Calculated properties

1. NaMn2FeO6 [Pmc21]: DFT (r2SCAN) calculated band gap Eg 1.4 eV
2. Tl2Ag2SnTe4 [P2/c]: hybrid DFT (HSE06) calculated band gap Eg 0.4 eV